Calculated properties

Crystal & Symmetry & Case & Functional & Remark & E_surf [J/m²] \\
\hline
tetragonal Pd2Sc2Ca (100) & No. 127 & 7.8 Å slab & PET-MAD-S 1.6 (machine-learned potential) & - & 1.17 \\
tetragonal InAg2BaSe4 (100) & No. 121 & 10.8 Å slab & LDA & doubtful: it includes the strain energy of another functional's geometry & 0.48 \\
Mn4CuS8 & F-43m & (001) surface, 4.6 Å film & WC & not the ground state; doubtful: it includes the strain energy of another functional's geometry & 0.52 \\
hexagonal AuIr2La3Mg3 (10-10) & No. 189 & 13.1 Å slab & vdW-DF-cx & doubtful: it includes the strain energy of another functional's geometry & 1.37 \\
tetragonal AlHfC2 (110) & No. 123 & 6.8 Å slab & r2SCAN+SOC & - & 1.37 \\
tetragonal Pd2Pt3Fe5 (101) & No. 123 & 10.6 Å slab & r²SCAN & - & 2.05 \\
tetragonal RhCa2N2 (001) & No. 139 & 12.2 Å slab & SevenNet-0 (machine-learned potential) & - & 0.45 \\
orthorhombic Cu6Au5Pt (001) & No. 71 & 11.8 Å slab & HSE & doubtful: it includes the strain energy of another functional's geometry & 1.21 \\
tetragonal AuZr2Ge2 (100) & No. 127 & 6.8 Å slab & PET-OMat-S (machine-learned potential) & - & 1.42 \\
Hf2Au8Zn & Immm & (001) surface, 12.7 Å film & r²SCAN & - & 1.43 \\
WCo2Pt & I-4m2 & (100) surface, 7.3 Å film & HSE & doubtful: it includes the strain energy of another functional's geometry & 2.53 \\
hexagonal GaHf2N (10-10) & No. 194 & 13.8 Å slab & HSE12 & doubtful: it includes the strain energy of another functional's geometry & 2.58 \\
monoclinic Fe9Ge (010) & No. 12 & 6.0 Å slab & HSE & doubtful: it includes the strain energy of another functional's geometry & 1.96 \\
Au2Sb & P63/mmc & (11-20) surface, 8.3 Å film & HSE & doubtful: it includes the strain energy of another functional's geometry & 0.75 \\
monoclinic CuBSSe (010) & No. 9 & 14.4 Å slab & PET-OMAD-S (machine-learned potential) & - & 0.39 \\
monoclinic RuNiLa2O6 (010) & No. 14 & 11.3 Å slab & r²SCAN & - & 1.36 \\